[LAK on r2SCAN geometries] AlP (F-43m) with Ge replacing 3.12% of the P atoms (7.6×10²⁰ cm⁻³), regular array of uncharged dopant atoms, r2SCAN-optimized cell of the undoped host, site point group -43m, spin-orbit effects omitted (remark: not checked against measurements; another form is close in energy, and other methods may prefer it; its carriers are neither clearly free nor bound; the valence band edge is ill-defined): theoretical first moment of the majority-spin Ge p-derived in-gap band, measured from the VBM = 0.01 eV, theoretical E − E_V at the bottom of the majority-spin Ge p gap level = -0.19 eV, theoretical E_top(Ge p, majority spin, in gap) − E_VBM = 0.17 eV, occupancy f of the majority-spin gap level with Ge p character = 100 %, localisation on Ge of the majority-spin Ge p defect level in the gap = 30 %